Computed values

InScO3 (R3c), (11-20) surface, 10.9 Å film; DFT (PBE); surface energy σ: 1.2 J/m2
ordered W0.5Mo0.5InAs (100) (C2/m), 4.7 Å thick film; DFT (PBEsol); surface energy σ: 0.9 J/m2
w-boron nitride (11-20) (P63mc), 7.6 Å thick film; DFT (PBEsol); surface energy σ: 2.6 J/m2
Al2 Ni1 Ru1 (110) (P4/mmm), 8.4 Å thick film; DFT (PBEsol); surface energy σ: 2.2 J/m2